First-principles data

crystal	symmetry	case	expt.	theory	result
γ-Bi2MoO6	-	-	density = 8.26 g/cm³ (γ, koechlinite, pycnometry)	r2SCAN+rVV10	D_calc 8.36 g cm⁻³; decomposition energy ΔEd (compound minus competing phases) -32 meV/atom; cohesive energy per atom 4.94 eV/atom
Sc4Mg3Cu	P4/mmm	-	-	vdW-DF-cx	D_calc 3.06 g cm⁻³; decomposition energy ΔEd (compound minus competing phases) 21 meV/atom; total density of states (TDOS) at EF 1.04 per eV per atom
Ta2NbB2	P4/mbm	-	-	r2SCAN meta-GGA	D_calc 12.57 g cm⁻³; decomposition energy ΔEd (compound minus competing phases) 6 meV/atom; cohesive energy per atom 7.67 eV/atom; total density of states (TDOS) at EF 0.24 per eV per atom
Ag2SO3 (silver sulfite)	P2_1/c	-	density = 5.4 g/cm³	r2SCAN meta-GGA	D_calc 5.59 g cm⁻³; decomposition energy ΔEd (compound minus competing phases) 97 meV/atom; cohesive energy per atom 3.66 eV/atom
La3IrO7	Cmcm	-	-	r2SCAN meta-GGA	D_calc 7.50 g cm⁻³; decomposition energy ΔEd (compound minus competing phases) -3 meV/atom; cohesive energy per atom 6.39 eV/atom
As6O6S2	P-1	-	-	r2SCAN meta-GGA	D_calc 3.38 g cm⁻³; decomposition energy ΔEd (compound minus competing phases) 151 meV/atom; cohesive energy per atom 3.67 eV/atom
Sr2Pt4ZnSi3	P-4m2	-	-	r2SCAN meta-GGA	D_calc 9.88 g cm⁻³; decomposition energy ΔEd (compound minus competing phases) 11 meV/atom; cohesive energy per atom 5.11 eV/atom; total density of states (TDOS) at EF 0.50 per eV per atom
Hf3Sb	I-4	-	density = 12.37 g/cm³ (Fe3P type, X-ray density, X-ray powder diffraction)	r2SCAN meta-GGA	D_calc 12.28 g cm⁻³; decomposition energy ΔEd (compound minus competing phases) -46 meV/atom; cohesive energy per atom 5.85 eV/atom; total density of states (TDOS) at EF 0.55 per eV per atom
Sr3AlAs3	Cmce	-	Sr3AlAs3 (orthorhombic): density = 4.29 g/cm³ (200 K, from X-ray cell)	r2SCAN meta-GGA	D_calc 4.24 g cm⁻³; decomposition energy ΔEd (compound minus competing phases) -42 meV/atom; cohesive energy per atom 3.78 eV/atom
Lu3AlO6	R-3	-	-	r2SCAN meta-GGA	D_calc 8.71 g cm⁻³; decomposition energy ΔEd (compound minus competing phases) 33 meV/atom; cohesive energy per atom 7.07 eV/atom
Ca2GeO4	Imma	-	Ca2GeO4 (α): density = 3.62 g/cm³	r2SCAN meta-GGA	D_calc 3.87 g cm⁻³; decomposition energy ΔEd (compound minus competing phases) 92 meV/atom; cohesive energy per atom 5.48 eV/atom
AuInSe2	Cc	-	-	r2SCAN meta-GGA	D_calc 6.99 g cm⁻³; decomposition energy ΔEd (compound minus competing phases) 25 meV/atom; cohesive energy per atom 3.17 eV/atom
Mn5Al	Cmmm	-	-	r2SCAN meta-GGA	D_calc 6.05 g cm⁻³; decomposition energy ΔEd (compound minus competing phases) 24 meV/atom; cohesive energy per atom 3.39 eV/atom; total density of states (TDOS) at EF 0.63 per eV per atom
VAu5	Cmmm	-	-	r2SCAN meta-GGA	D_calc 16.64 g cm⁻³; decomposition energy ΔEd (compound minus competing phases) 39 meV/atom; cohesive energy per atom 3.68 eV/atom; total density of states (TDOS) at EF 0.36 per eV per atom
LaPt5	P6/mmm	-	-	r2SCAN meta-GGA	D_calc 16.39 g cm⁻³; decomposition energy ΔEd (compound minus competing phases) -104 meV/atom; total density of states (TDOS) at EF 0.67 per eV per atom
MgGa2SiN4	I-42m	-	-	r2SCAN meta-GGA	D_calc 4.69 g cm⁻³; decomposition energy ΔEd (compound minus competing phases) 29 meV/atom; cohesive energy per atom 4.87 eV/atom
Ba3Ru2O9	R-3c	-	-	r2SCAN meta-GGA	D_calc 6.26 g cm⁻³; decomposition energy ΔEd (compound minus competing phases) -18 meV/atom; cohesive energy per atom 5.20 eV/atom
Ta3Pt4	I4/mmm	-	-	r2SCAN meta-GGA	D_calc 19.08 g cm⁻³; decomposition energy ΔEd (compound minus competing phases) 9 meV/atom; cohesive energy per atom 7.35 eV/atom; total density of states (TDOS) at EF 0.41 per eV per atom
DyCoSn	Pnma	-	-	DFT (PBEsol)	D_calc 9.73 g cm⁻³; decomposition energy ΔEd (compound minus competing phases) -3 meV/atom; total density of states (TDOS) at EF 0.71 per eV per atom
Gd2SnSe5	Pbam	-	-	r2SCAN+rVV10	D_calc 7.13 g cm⁻³; decomposition energy ΔEd (compound minus competing phases) 9 meV/atom; cohesive energy per atom 4.71 eV/atom
Zr3Ni4Ge2As2	Immm	no spin	-	r2SCAN meta-GGA	D_calc 8.11 g cm⁻³; cohesive energy per atom 5.25 eV/atom; total density of states (TDOS) at EF 0.299 per eV per atom
La2Ni2Si	Immm	-	-	r2SCAN+rVV10	D_calc 7.16 g cm⁻³; decomposition energy ΔEd (compound minus competing phases) 41 meV/atom; cohesive energy per atom 5.16 eV/atom; total density of states (TDOS) at EF 0.52 per eV per atom
natrotantite (Na2Ta4O11)	-	-	density = 7.706 g/cm³ (natrotantite, calculated from X-ray cell)	r2SCAN meta-GGA	D_calc 7.69 g cm⁻³; cohesive energy per atom 6.83 eV/atom
CaGa6Te10	C2	-	-	r2SCAN+rVV10	D_calc 5.32 g cm⁻³; decomposition energy ΔEd (compound minus competing phases) -2 meV/atom; cohesive energy per atom 3.24 eV/atom
Dy2Sn2O7	Fd-3m	-	-	r2SCAN0	D_calc 8.15 g cm⁻³; decomposition energy ΔEd (compound minus competing phases) -74 meV/atom
Na2PtO2	Immm	-	-	r2SCAN meta-GGA	D_calc 6.71 g cm⁻³; decomposition energy ΔEd (compound minus competing phases) -30 meV/atom; cohesive energy per atom 3.95 eV/atom
CdZn4Te5	I-4m2	-	-	r2SCAN+rVV10	D_calc 5.73 g cm⁻³; decomposition energy ΔEd (compound minus competing phases) 7 meV/atom; cohesive energy per atom 2.58 eV/atom
SrCuSF	P4/nmm	-	-	r2SCAN+rVV10	D_calc 5.09 g cm⁻³; decomposition energy ΔEd (compound minus competing phases) -26 meV/atom; cohesive energy per atom 4.85 eV/atom
orthorhombic tin tungstate	-	-	-	r2SCAN+rVV10	D_calc 7.49 g cm⁻³; decomposition energy ΔEd (compound minus competing phases) 4 meV/atom; cohesive energy per atom 5.94 eV/atom
PrAl2Si2	P-3m1	-	-	vdW-DF-cx	D_calc 3.96 g cm⁻³; decomposition energy ΔEd (compound minus competing phases) 11 meV/atom; total density of states (TDOS) at EF 0.37 per eV per atom
MnFeGa2	I4/mmm	-	-	r2SCAN+rVV10	D_calc 7.82 g cm⁻³; decomposition energy ΔEd (compound minus competing phases) 10 meV/atom; cohesive energy per atom 3.81 eV/atom; total density of states (TDOS) at EF 0.50 per eV per atom
alpha-Bi2O2(SeO3)	Aem2	-	-	r2SCAN+D4	D_calc 7.54 g cm⁻³; decomposition energy ΔEd (compound minus competing phases) -52 meV/atom